Computed values

crystal  space group  theory  average nearest-neighbor distance at the 4-coordinate Bi site [Å]
zinc bismuth oxide ZnBi$_{2}$O$_{6}$  No. 12  r²SCAN  2.074
Zn$_{2}$Si$_{2}$Bi$_{3}$Sb  No. 5  GGA-PBEsol  2.695
zinc bismuth oxide Zn$_{2}$Bi$_{2}$O$_{7}$  No. 12  r²SCAN  2.019